Compound; Space group; System; Method; Remark; Hole mass (harmonic mean over directions) [m_e]; experimental value
CS14; R-3m; biaxially strained by +1.5% in the (0001) plane; DFT-r2SCAN; -; 2.973; -
Se (selenium); C2221; -; rev-vdW-DF2; -; 0.769; Se (trigonal, P3121): hole mass = 1.4 m_e (density-of-states)
ordered W0.25Mo0.75Se2; P-6m2; biaxially strained by -1% in the (0001) plane; r2SCAN+D3(BJ); -; 1.014; -
C2ClNO; P-1; -; GLLB-SC; doubtful; 5.816; -